Formula, Symmetry, Case, Theory, Remark, Result, expt.
BiMg2O2(PO4), Cmcm, "(221) facet, O termination above O, from the bulk band edges", hybrid DFT (HSE06), -, CBM depth below vacuum 2.8 eV, -
Ga2TeSe2, I4_1md, N-for-Te substitution (NTe), hybrid DFT (HSE06), -, ε(0/-1) − Ev 0.97 eV; Ec − ε(0/-1) 1.56 eV, -
ScOCl, Pmmn, -, r²SCAN+rVV10, -, E_f -3.3 eV/atom, formation enthalpy = -957.3 kJ/mol (298 K)
Mg2Zn3SeS4, I-4m2, "F-for-S substitution (FS), Wyckoff 4f, x = 0, y = 0.5, z = 0.64", hybrid DFT (HSE06), -, ε(+1/-1) − Ev 2.86 eV; Ec − ε(+1/-1) 0.67 eV, -
alpha-quartz SiO2, -, Cr-for-Si substitution (CrSi), r²SCAN with HSE06 band edges, -, ε(-1/-2) − Ev 7.53 eV; Ec − ε(-1/-2) 0.25 eV, -
YGe3 (131) surface, Cmcm, 2 Ge termination above Ge, DFT (r2SCAN), -, surface energy γ 0.9 J m⁻², -
Sr5Si2N6 (11-1) surface, C2/c, Sr termination above N, DFT (r2SCAN), -, "surface relaxation Δz of the outer Sr atoms (relative to the slab center, outward positive) 0.05 angstrom", -
Ag2Mo2O7, P-1, "Fe-for-Mo substitution (FeMo), on the 2i (0.33, 0.32, 0.75) site", r²SCAN with HSE06 band edges, further charges may be stable, number of unpaired spins in charge state +1 5; number of unpaired spins in charge state -1 3; number of unpaired spins in charge state -2 4; number of unpaired spins in charge state -3 5, -